Simulation summary

| Compound | Space group | System | Functional | Result |
|---|---|---|---|---|
| HfTaCrN3 | Imm2 | (010) surface, 8.7 Å film | AM05 | net spin moment 0.28 μB/atom |
| CuSn3O4 | Pmm2 | V(Cu)^{×}, 32-atom cell, μ_i = μ_i(pure element) | PBE+D3(BJ) | defect formation enthalpy ΔH_f 0.38 eV |